Simulation summary

We ran WC on Zr substituting for Sc in tetragonal MgScSe2I [I-4m2] (1 in 5) (remark: doubtful: the moment doesn't fit the electron count, so bands are partly filled on this k-mesh) and found that its total spin magnetic moment of the cell is 0.889 μ_B and its maximum atom-resolved spin moment is 0.398 μ_B.
We ran MACE-MPA-0 (machine-learned potential) on As substituting for Zn in cubic Li3Zn [Fm-3m] (1 in 8) and found that its substitution energy E_sub is -1.9 eV.
When hexagonal LiScS2 [P-6m2] is calculated with DFT-PBEsol, the lattice constant a is 4.347 angstrom, the cell parameter along the c axis is 4.994 angstrom, the mass per unit volume is 2.357 g/cm3, the avg. NN distance r_NN is 2.497 angstrom and the separation of the closest pair of atoms is 2.497 angstrom.
When In4AlP2As3 [I-4m2] is calculated with DFT-PBEsol, the m_e* is 0.03 m₀.
When Sb2SSeTe [P21/m] is calculated with DFT-PBEsol (remark: doubtful), the isotropic shear modulus μ (Hill approximation) is 18.17 GPa, the E_Hill is 44.76 GPa, the ν_VRH is 0.231, the v_L (polycrystal) is 3.010 km/s, the polycrystalline shear wave velocity is 1.779 km/s and the Debye temperature (elastic) is 193.5 K.
When orthorhombic Mg3Zr3Tl2 [Amm2] is calculated with DFT (LDA), the lattice constant a is 4.899 angstrom, the b is 6.450 angstrom and the cell parameter along the c axis is 10.65 angstrom.
We ran DFT (r2SCAN) on orthorhombic ruthenium diboride and found that its DOS within ~0.2 eV of E_F is 0.193 states/eV per atom.
We ran DFT-PBE on rhombohedral PbSnSeTe(11-20) surface [R3m] (4.4 Å film) and found that its valence band maximum below the vacuum level is 4.6 eV.
We ran MACE-MPA-0 (machine-learned potential) on the (100) surface of CaAgNiP2 [I-4m2] (8.1 Å film) and found that its surface energy σ is 0.7 J/m².
When NiAs-type platinum monobismuthide is calculated with DFT-PBEsol, the DOS within ~0.2 eV of E_F is 0.463 states/eV per atom.
When a neutral Si-on-Sn antisite in Si2GeSn [P-4m2] (32-atom cell, from the pure elements) is calculated with DFT-PBE (remark: doubtful: it includes the strain energy of another functional's geometry), the defect formation enthalpy ΔH_f is -0.6 eV.
We ran DFT-PBE on the (100) surface of Ni2GeSi [Pmn21] (5.1 Å film) and found that its DOS within ~0.2 eV of E_F is 0.484 states/eV per atom.
When trigonal ScInAlN3 [P3m1] is calculated with DFT-PBE, the computed largest energy gap near the Fermi level is 1.708 eV and the computed energy gap between occupied and unoccupied states is 1.708 eV.
When HgS (cinnabar) is measured, the bulk modulus is 19.4 GPa (isothermal, powder XRD). We ran PET-OMat-S+D3(BJ) (machine-learned potential) on beta-mercury(II) sulfide [F-43m] and found that its B_0 is 56 GPa.
When Bi substituting for Te (next to 3 Ti) in a sheet of TiPtSe2Te2 (1 in 8) is calculated with MACE-MPA-0 (machine-learned potential), the substitution energy E_sub is 1.1 eV.
We ran HSE06@PBE on an atomically thin sheet of monoclinic HfZrS3Se [Cm] (1 layer) and found that its valence band maximum below the vacuum level is 6.5 eV.